DFT results

| Formula | Symmetry | System | Theory | Remark | Result |
|---|---|---|---|---|---|
| gallium mononitride | - | Mn_{Ga}–S_{N} center, charge +1, spin 2, about Cs symmetry, nucleus: Ga with 4 N at 1.94 to 1.96 Å, 3.29 Å from the atom with the most spin, mean of 2 alike | DD-PBE0 on HSE06 geometries | the sign means little, as η is near 1 | CQ(⁶⁹Ga) 4.22 MHz |
| β-gallium sesquioxide | C2/m, no. 12 | Sn_{Ga}–O_{i} center, charge 0, spin 1/2, on the Ga site with 6 O at a mean 2.00 Å, about C1 symmetry, nucleus: Ga with 6 O at 1.86 to 2.20 Å, 3.37 Å from the atom with the most spin | DD-PBE0 on HSE06 geometries | this charge is never the stable one | CQ(⁶⁹Ga) -25.1 MHz; Voronoi spin population of the atom -0.002 electrons |